Simulation summary

Calculations on W_Al in AlN (charge 0, spin 3/2, about Cs symmetry, nucleus: N with 3 Al at 1.87 to 1.89 Å and 1 W at 2.00 Å, 2.0 Å from the atom with the most spin, mean of 2 alike) with HSE06 (remark: the ground state is unsure) yield a smallest-magnitude principal value of the ¹⁴N hyperfine tensor of -0.95 MHz, a principal component of A(¹⁴N) with the second-largest magnitude of 2.14 MHz, a largest-magnitude principal value of the ¹⁴N hyperfine tensor of -2.43 MHz and a core contribution to A_iso(¹⁴N) of -0.99 MHz.